[r²SCAN] Pd6PtIn in C2/m: DOS at EF = 0.98 per eV per atom
[r²SCAN] V5C2 in C2/c: DOS at EF = 0.39 per eV per atom
[r²SCAN] Ti6CrBi2 in P-62m: DOS at EF = 0.73 per eV per atom
[r²SCAN] Bi2Ta6O19 in P63/mcm: DOS at EF = 0.011 per eV per atom
[r²SCAN] ScReGe2 in Pbam: DOS at EF = 0.28 per eV per atom
[r²SCAN] YAu2Zn6 in P4/mmm: DOS at EF = 0.35 per eV per atom
[r²SCAN] NbW5Mo4 in P4/mmm: DOS at EF = 0.46 per eV per atom
[r²SCAN] Zr2Au in C2/m: DOS at EF = 0.47 per eV per atom